Formula & Space group & Case & Functional & Remark & Result \\
\hline
orthorhombic CuLi$_4$NBrCl & No. 44 & -0.5% (010) biaxial strain & PET-OMat-S+D3(BJ) (machine-learned potential) & - & elastic strain energy 0.255 meV atom⁻¹; direction-averaged in-plane stress σ$_{ip}$ (positive for tension) -0.539 GPa \\
orthorhombic SnZnCu$_2$S$_2$Te$_2$ & No. 42 & - & r2SCAN+rVV10 & doubtful: it includes the strain energy of another functional's geometry & formation energy from the elements -0.4 eV/atom \\
cubic AuCaSrSb & No. 216 & - & DFT-r2SCAN & - & effective mass of electrons 0.17 m₀ \\
In2Al3Sb5 & R3m & - & DFT-r2SCAN & - & computed minimum direct band gap 1.011 eV \\